First-principles data

r2SCAN+rVV10 predicts that CsHg<sub>2</sub>InI<sub>4</sub> (P1) has a mean Bader effective charge Q<sub>B</sub> of Cs of 0.84 e, a mean Bader effective charge Q<sub>B</sub> of Hg of -0.03 e, a mean Bader effective charge Q<sub>B</sub> of In of 1.13 e and a mean Bader effective charge Q<sub>B</sub> of I of -0.47 e.
r2SCAN predicts that La2PrNdO4Se3 (Amm2) has a mean Bader effective charge Q<sub>B</sub> of La of 2.05 e, a mean Bader effective charge Q<sub>B</sub> of Pr of 2.13 e, a mean Bader effective charge Q<sub>B</sub> of Nd of 2.09 e, a mean Bader effective charge Q<sub>B</sub> of O of -1.38 e and a mean Bader effective charge Q<sub>B</sub> of Se of -0.93 e.
r2SCAN gives AgAuZn<sub>2</sub> (Cm) a mean Bader effective charge Q<sub>B</sub> of Ag of -0.15 e, a mean Bader effective charge Q<sub>B</sub> of Au of -0.64 e and a mean Bader effective charge Q<sub>B</sub> of Zn of 0.40 e.
r2SCAN predicts that K<sub>4</sub>Au<sub>8</sub>Ga (C2/m) has a mean Bader effective charge Q<sub>B</sub> of K of 0.78 e, a mean Bader effective charge Q<sub>B</sub> of Au of -0.46 e and a mean Bader effective charge Q<sub>B</sub> of Ga of 0.58 e.
r2SCAN predicts that Hf<sub>5</sub>MnRu<sub>4</sub> (P4/mmm) has a mean Bader effective charge Q<sub>B</sub> of Hf of 1.48 e, a mean Bader effective charge Q<sub>B</sub> of Mn of -1.12 e and a mean Bader effective charge Q<sub>B</sub> of Ru of -1.57 e.
r2SCAN gives Cu<sub>2</sub>SiSe<sub>2</sub>S (Cmc2<sub>1</sub>) a mean Bader effective charge Q<sub>B</sub> of Cu of 0.46 e, a mean Bader effective charge Q<sub>B</sub> of Si of 2.26 e, a mean Bader effective charge Q<sub>B</sub> of Se of -0.96 e and a mean Bader effective charge Q<sub>B</sub> of S of -1.26 e.
r2SCAN gives ScRhO<sub>3</sub> (P2<sub>1</sub>/c) a mean Bader effective charge Q<sub>B</sub> of Sc of 2.10 e, a mean Bader effective charge Q<sub>B</sub> of Rh of 1.32 e and a mean Bader effective charge Q<sub>B</sub> of O of -1.14 e.
r2SCAN gives CrMn4Co10Ge5 (R-3m) a mean Bader effective charge Q<sub>B</sub> of Cr of 0.77 e, a mean Bader effective charge Q<sub>B</sub> of Mn of 0.60 e, a mean Bader effective charge Q<sub>B</sub> of Co of -0.27 e and a mean Bader effective charge Q<sub>B</sub> of Ge of -0.09 e.
r2SCAN predicts that K<sub>3</sub>ZnH<sub>5</sub> (I4/mcm) has a mean Bader effective charge Q<sub>B</sub> of K of 0.80 e, a mean Bader effective charge Q<sub>B</sub> of Zn of 0.58 e and a mean Bader effective charge Q<sub>B</sub> of H of -0.60 e.
r2SCAN gives ScZr<sub>2</sub>GaC (P4/mmm) a mean Bader effective charge Q<sub>B</sub> of Sc of 1.50 e, a mean Bader effective charge Q<sub>B</sub> of Zr of 1.37 e, a mean Bader effective charge Q<sub>B</sub> of Ga of -1.86 e and a mean Bader effective charge Q<sub>B</sub> of C of -2.38 e.
r2SCAN gives LaCo<sub>4</sub>Ga (P-6m2) a mean Bader effective charge Q<sub>B</sub> of La of 1.40 e, a mean Bader effective charge Q<sub>B</sub> of Co of -0.31 e and a mean Bader effective charge Q<sub>B</sub> of Ga of -0.17 e.
r2SCAN+rVV10 gives C<sub>6</sub>H<sub>15</sub>BrN<sub>2</sub>O<sub>4</sub> (P2<sub>1</sub>) a mean Bader effective charge Q<sub>B</sub> of C of 0.67 e, a mean Bader effective charge Q<sub>B</sub> of H of 0.27 e, a mean Bader effective charge Q<sub>B</sub> of O of -1.27 e, a mean Bader effective charge Q<sub>B</sub> of N of -1.13 e and a mean Bader effective charge Q<sub>B</sub> of Br of -0.72 e.
r2SCAN gives Cs<sub>2</sub>ZrAs<sub>2</sub>O<sub>6</sub> (P-3m1) a mean Bader effective charge Q<sub>B</sub> of Cs of 0.86 e, a mean Bader effective charge Q<sub>B</sub> of Zr of 2.71 e, a mean Bader effective charge Q<sub>B</sub> of As of 1.69 e and a mean Bader effective charge Q<sub>B</sub> of O of -1.30 e.
r2SCAN predicts that CoInCrS<sub>3</sub> (P2<sub>1</sub>/m) has a mean Bader effective charge Q<sub>B</sub> of Co of 0.70 e, a mean Bader effective charge Q<sub>B</sub> of In of 0.74 e, a mean Bader effective charge Q<sub>B</sub> of Cr of 1.37 e and a mean Bader effective charge Q<sub>B</sub> of S of -0.94 e.
r2SCAN+rVV10 gives C<sub>18</sub>H<sub>28</sub>F<sub>6</sub>O<sub>6</sub>Zn (P-1) a mean Bader effective charge Q<sub>B</sub> of Zn of 1.46 e, a mean Bader effective charge Q<sub>B</sub> of H of 0.07 e, a mean Bader effective charge Q<sub>B</sub> of C of 0.45 e, a mean Bader effective charge Q<sub>B</sub> of O of -1.21 e and a mean Bader effective charge Q<sub>B</sub> of F of -0.68 e.
r2SCAN gives BaRhNbO<sub>6</sub> (C2) a mean Bader effective charge Q<sub>B</sub> of Ba of 1.70 e, a mean Bader effective charge Q<sub>B</sub> of Rh of 1.82 e, a mean Bader effective charge Q<sub>B</sub> of Nb of 2.81 e and a mean Bader effective charge Q<sub>B</sub> of O of -1.06 e.